formula	space group	theory	result
ZrS2	P-3m1	vdW-DF-cx	G_Hill 29.86 GPa; Hill-averaged Young's modulus 72.11 GPa; elastic stiffness coefficient c11 142.9 GPa; elastic stiffness coefficient c12 28.52 GPa; elastic stiffness coefficient c13 10.61 GPa
GeNiPtSi	Pmn21	SevenNet-l3i5 (machine-learned potential)	G_Hill 38.84 GPa; Hill-averaged Young's modulus 107.2 GPa